crystal, theory, remark, change in work function at 1/4 ML [eV]
O adsorbed on monolayer Co on Rh(111) under -4% strain, "r2SCAN (free layers: 2, k points: 12, layers: 4)", may be unconverged, 0.40
O/Ce(111), the mean of r2SCAN and BEEF-vdW, may be unconverged, 0.06